With vdW-DF3-opt2, we obtain for WAlO4 [Cmmm] a density of states within about 0.2 eV of the Fermi level of 0.214 states/eV per atom.

With PET-MAD-S 1.6 (machine-learned potential), we obtain for ordered Ga0.2Al0.8As [I-4] a lowest optical phonon at the zone centre (negative if imaginary) of 105.0 cm⁻¹, a mean lattice thermal conductivity at 300 K of 41.75 W/(m K), a lattice thermal conductivity across the c axis at 300 K of 42.52 W/(m K), a lattice thermal conductivity along the c axis at 300 K of 40.21 W/(m K) and a mean lattice thermal conductivity at 300 K with a single isotope of each element of 42.22 W/(m K).

Calculations on hcp Ga [P63/mmc] with GGA-PBEsol yield a density of states within about 0.2 eV of the Fermi level of 0.385 states/eV per atom, a mean Fermi velocity of 15.79 10⁵ m/s, an elastic constant C11 of 72.02 GPa, an elastic constant C12 of 63.70 GPa, an elastic constant C13 of 43.97 GPa and an elastic constant C33 of 73.84 GPa.

Calculations on ZnRh2Nb [P4/mmm] with vdW-DF2 yield an elastic constant C13 of 131.9 GPa, an elastic constant C33 of 167.7 GPa, an elastic constant C44 of 66.71 GPa, a Poisson's ratio (Hill average) of 0.367, a longitudinal speed of sound in a polycrystal of 4.644 km/s and a transverse speed of sound in a polycrystal of 2.127 km/s.

Calculations on Zn3BeS3Te [P3m1] with PET-MAD-S 1.6 (machine-learned potential) yield a lowest optical phonon at the zone centre (negative if imaginary) of 44.41 cm⁻¹.

Calculations on AuBa2As [Fm-3m] with GGA-PBEsol yield a formation energy of -0.9 eV/atom.

Calculations on LaTaN2O [Ima2] with GGA-PBEsol yield a hole mass (harmonic mean over directions) of 1.516 m_e, a shear modulus (Hill average) of 67.57 GPa, a Young's modulus (Hill average) of 183.0 GPa, a Poisson's ratio (Hill average) of 0.354 and a longitudinal speed of sound in a polycrystal of 5.678 km/s.

Calculations on Pb2Sn2HgS5 [Cm] with r2SCAN meta-GGA (remark: without LO-TO splitting) yield a highest zone-center phonon frequency of 330 cm-1.